Computed values

SnGeSi (P3m1), uniaxially strained by +1.2% along [0001] / GFN1-xTB (tight binding) / average volume per atom: 26 Å^3/atom
HgZnSeTe (P3m1), (112̄0)-plane biaxial strain: -1.5% / DFT (PBEsol) / average volume per atom: 28 Å^3/atom